Crystal & Case & Functional & Remark & Result \\
\hline
Ni/Si-terminated NiSi(010) with one Ni atom 5.0 Å below the surface replaced by Nb & axes b < a < c & BEEF-vdW on rescaled rev-vdW-DF2 geometries & the same calculation in rev-vdW-DF2 missed its lab check on pure metals & substitution energy (Nb taken from solid Nb, Ni returned to ferromagnetic solid Ni) 1.84 eV \\
Pd_Si defect in the topmost plane of the Si-terminated (10$\bar{1}$2) surface of TaSi$_2$ & - & rev-vdW-DF2 & this method missed its lab check on pure metals & substitution energy (Pd taken from solid Pd, Si returned to solid Si) 1.00 eV; segregation energy (from the like site 4.2 Å deep, negative if this site is favored) -0.18 eV \\
Al/Rh-terminated RhAl(110) with one Al atom 2.2 Å below the surface replaced by Ir & - & BEEF-vdW on rescaled rev-vdW-DF2 geometries & the same calculation in rev-vdW-DF2 missed its lab check on pure metals & substitution energy (Ir taken from solid Ir, Al returned to solid Al) 3.33 eV; segregation energy (from the like site 4.3 Å deep, negative if this site is favored) -0.20 eV \\
substitutional beryllium on an tantalum site in a-TaC & mean over sites & PBEsol on r2SCAN geometries & not checked against measurements; a learned potential made the glass & substitution energy (against bulk Be and bulk Ta) 2.40 eV \\
Sb_Ta defect at a depth of 0.6 Å in N-terminated ε-TaN(10$\bar{1}$1) & Sb relaxes off the site & r2SCAN+rVV10 on rescaled rev-vdW-DF2 geometries & the same calculation in rev-vdW-DF2 missed its lab check on pure metals; metastable, as a structure with a displaced host atom lies lower & substitution energy (Sb taken from gaseous SbH3 minus 3/2 H2, Ta returned to solid Ta) 0.33 eV \\
Li on Ta's site in amorphous Ta40W35Si25 & mean over sites & RPBE on r2SCAN geometries & not checked against measurements; a learned potential made the glass; only 2 sites gave a value & substitution energy (against bulk Li and bulk Ta) 0.87 eV \\
Co/Si-terminated CoSi(100) with one Co atom 4.3 Å below the surface replaced by Zr & - & RPBE on rescaled rev-vdW-DF2 geometries & the same calculation in rev-vdW-DF2 missed its lab check on pure metals; the clean slab may be magnetic & substitution energy (Zr taken from solid Zr, Co returned to ferromagnetic solid Co) 2.80 eV \\
substitutional Mg at a site 4.4 Å below the Ru(10$\bar{1}$1) surface & - & r2SCAN+rVV10 on rescaled rev-vdW-DF2 geometries & the same calculation in rev-vdW-DF2 missed its lab check on pure metals & substitution energy (Mg taken from solid Mg, Ru returned to solid Ru) 0.65 eV \\
one Ti-for-Si substitution 5.3 Å deep in ZrSi$_2$(021) with Si termination & axes c < a < b, Ti relaxes off the site & rev-vdW-DF2 & this method missed its lab check on pure metals & substitution energy (Ti taken from solid Ti, Si returned to solid Si) 1.88 eV \\
indium replacing one molybdenum atom 1.7 Å beneath the silicon-terminated (10$\bar{1}$1) face of hexagonal MoSi$_2$ & In relaxes off the site & BEEF-vdW on rescaled rev-vdW-DF2 geometries & the same calculation in rev-vdW-DF2 missed its lab check on pure metals & substitution energy (In taken from gaseous InH3 minus 3/2 H2, Mo returned to solid Mo) -0.09 eV; segregation energy (from the like site 4.6 Å deep, negative if this site is favored) -2.91 eV \\
Mg in place of one Si atom 0.7 Å below the Si/Ti-terminated TiSi(210) surface & axes b < c < a, Mg relaxes off the site & BEEF-vdW on rescaled rev-vdW-DF2 geometries & the same calculation in rev-vdW-DF2 missed its lab check on pure metals & substitution energy (Mg taken from solid Mg, Si returned to solid Si) 2.35 eV; segregation energy (from the like site 5.0 Å deep, negative if this site is favored) -0.33 eV \\
one Sc atom filling a single Co vacancy 4.1 Å beneath the Al/Co-terminated (110) facet of CoAl & - & r2SCAN+rVV10 on rescaled rev-vdW-DF2 geometries & the same calculation in rev-vdW-DF2 missed its lab check on pure metals; the slab may have a lower magnetic state & substitution energy (Sc taken from solid Sc, Co returned to ferromagnetic solid Co) 2.43 eV \\
Ru in place of one Ti atom 1.0 Å below the Si-terminated C49-TiSi2(021) surface & axes a < c < b & rev-vdW-DF2 & this method missed its lab check on pure metals; the real surface would probably be partly covered by its own adatoms & substitution energy (Ru taken from solid Ru, Ti returned to solid Ti) 0.51 eV; segregation energy (from the like site 4.5 Å deep, negative if this site is favored) -1.28 eV \\
Al/Ni-terminated NiAl(110) with one Al atom 2.1 Å below the surface replaced by Zr & - & r2SCAN+rVV10 on rescaled rev-vdW-DF2 geometries & the same calculation in rev-vdW-DF2 missed its lab check on pure metals & substitution energy (Zr taken from solid Zr, Al returned to solid Al) 0.98 eV; segregation energy (from the like site 4.2 Å deep, negative if this site is favored) -0.27 eV \\
substitutional lithium on an tantalum site in a-Ta$_{75}$Si$_{25}$ & mean over sites & r²SCAN & not checked against measurements; a learned potential made the glass & substitution energy (against bulk Li and bulk Ta) 0.94 eV \\
single H_Ir defect on a site 4.6 Å under the stepped (211) surface of Ir & H sits at the side of the vacancy, whose formation is included & r2SCAN+rVV10 on rescaled rev-vdW-DF2 geometries & the same calculation in rev-vdW-DF2 missed its lab check on pure metals & substitution energy (H taken from gaseous ½ H2, Ir returned to solid Ir) 1.94 eV \\